Calculated properties

When a single Mo adatom at a B step (with a triangular microfacet) of fcc Co(111) is calculated with transition-state theory on RPBE (remark: the same calculation in r2SCAN+rVV10 missed its lab check on barriers; the adatom is metastable, as it's lower once it enters or rearranges the surface; functionals disagree on its spin), the terrace diffusion hop rate per path at 25 °C is 8.1e+06 s⁻¹, the terrace diffusion hop rate per path at 100 °C is 1.1e+08 s⁻¹, the terrace diffusion hop rate per path at 250 °C is 2.1e+09 s⁻¹ and the terrace diffusion hop rate per path at 400 °C is 1.1e+10 s⁻¹.
We ran transition-state theory on PBEsol with r2SCAN+rVV10's prefactor on a single Pd adatom at a square-microfacet (A-type) step on the Ir(111) surface (remark: the same calculation in r2SCAN+rVV10 missed its lab check on barriers) and found that its terrace diffusion hop rate per path at 25 °C is 8.3e+08 s⁻¹, its terrace diffusion hop rate per path at 100 °C is 3.9e+09 s⁻¹, its terrace diffusion hop rate per path at 250 °C is 2.3e+10 s⁻¹ and its terrace diffusion hop rate per path at 400 °C is 6.2e+10 s⁻¹.
When an adsorbed Ni monomer at a type-B step (triangular microfacet) on Al(111) is calculated with transition-state theory on RPBE with r2SCAN+rVV10's prefactor (remark: the same calculation in r2SCAN+rVV10 missed its lab check on barriers; the adatom is metastable, as it's lower once it enters or rearranges the surface), the terrace diffusion hop rate per path at 25 °C is 2e+10 s⁻¹ and the terrace diffusion hop rate per path at 100 °C is 5.7e+10 s⁻¹.
We ran transition-state theory on PBEsol on a single Hf adatom at an A step (with a square microfacet) of Pd(111) (remark: the same calculation in r2SCAN+rVV10 missed its lab check on barriers; the adatom is metastable, as it's lower once it enters or rearranges the surface) and found that its terrace diffusion hop rate per path at 25 °C is 6.7e+10 s⁻¹.
We ran transition-state theory on PBEsol with r2SCAN+rVV10's prefactor on a single Sb adatom at an A step (with a square microfacet) of Zn(0001) (remark: the same calculation in r2SCAN+rVV10 missed its lab check on barriers) and found that its terrace diffusion hop rate per path at 25 °C is 1.4e+10 s⁻¹ and its terrace diffusion hop rate per path at 100 °C is 3.9e+10 s⁻¹.
We ran transition-state theory on PBEsol on a single Bi adatom at a square-microfacet (A-type) step on the Pt(111) surface (remark: the same calculation in r2SCAN+rVV10 missed its lab check on barriers) and found that its terrace diffusion hop rate per path at 25 °C is 2.9e+08 s⁻¹, its terrace diffusion hop rate per path at 100 °C is 1.6e+09 s⁻¹, its terrace diffusion hop rate per path at 250 °C is 1.2e+10 s⁻¹ and its terrace diffusion hop rate per path at 400 °C is 3.5e+10 s⁻¹.
When Ni adatom at a close-packed Au(100) step is calculated with transition-state theory on PBEsol with r2SCAN+rVV10's prefactor (remark: the same calculation in r2SCAN+rVV10 missed its lab check on barriers), the terrace diffusion hop rate per path at 25 °C is 4.4e-07 s⁻¹, the terrace diffusion hop rate per path at 100 °C is 0.0029 s⁻¹, the terrace diffusion hop rate per path at 250 °C is 66 s⁻¹ and the terrace diffusion hop rate per path at 400 °C is 17000 s⁻¹.
When a single Ru adatom at a B step (with a triangular microfacet), with Ta in every third site of its edge, of Ru(0001) is calculated with transition-state theory on PBEsol (remark: the same calculation in r2SCAN+rVV10 missed its lab check on barriers; the added element's arrangement is assumed), the terrace diffusion hop rate per path at 25 °C is 0.13 s⁻¹, the terrace diffusion hop rate per path at 100 °C is 65 s⁻¹, the terrace diffusion hop rate per path at 250 °C is 79000 s⁻¹ and the terrace diffusion hop rate per path at 400 °C is 4.1e+06 s⁻¹.